Simulation summary

formula & space group & method & formation energy from the elements [eV/atom] \\
\hline
α-BiB$_3$O$_6$ & - & MACE-MPA-0 (machine-learned potential) & -2.33 \\
HgZnSSe & P3m1, trigonal & PET-MAD-S 1.6 (machine-learned potential) & -0.55 \\